DFT results

formula  space group  system  theory  remark  result
Mg2ZnN2  I4/mmm  hydrogen interstitial defect, growth conditions most conducive to defect formation  r2SCAN with HSE06 band edges  -  energy of formation for net charge +1 with the electron chemical potential at the VBM -0.11 eV; energy of formation for net charge -1 with the electron chemical potential at the VBM 1.91 eV
C4H8Li2O8  P-1  fluorine replacing oxygen, Wyckoff 2i, x = 0.34, y = 0.23, z = 0.47, at equilibrium with the decomposition phases  r2SCAN+rVV10 with HSE06 band edges  -  energy of formation for net charge +1 with the electron chemical potential at the VBM -1.88 eV; energy of formation for net charge 0 with the electron chemical potential at the VBM 1.82 eV; energy of formation for net charge -1 with the electron chemical potential at the VBM 6.07 eV
Sr3ZnCoO6  C2/c  (001) surface plane, O-terminated, with SrZn beneath, from the bulk band edges  r2SCAN+U  -  ionisation energy 4.52 eV
BeAl2SiN4  I-42m  titanium replacing aluminum, growth conditions most conducive to defect formation  r2SCAN with HSE06 band edges  further charges may be stable  energy of formation for net charge +1 with the electron chemical potential at the VBM -1.43 eV
YOF  R-3m  Ga migration by the interstitial mechanism, rhombohedral, charge +3  DFT-r2SCAN  In r2SCAN a form with the displaced host atom further from the guest, or the host further rearranged, lies up to 0.4 eV below the lowest compact form; In r2SCAN the search met a form with two or more host atoms on other elements' sites, 2.1 eV under the path's top  migration energy in the (0 0 1) plane 2.00 eV; upper bound for the barrier height of long-range 3-D migration 3.44 eV
La6SiP2Se3  C2/m  (001) surface plane, terminated by a half-occupied layer of Si, with La beneath  r2SCAN+rVV10  -  shift of the outer Si atoms toward the vacuum, relative to the slab midplane -0.16 Å
Ca3Ir4Si4  I-43m  neutral vacancy on the iridium sublattice, Ir-rich conditions  DFT-r2SCAN  -  E_f 2.68 eV
Ba3SrO4  Cmmm  (010) surface, ending in BaSrO2 over Ba2O2, from the bulk band edges  DFT-HSE06  -  ionisation energy 4.06 eV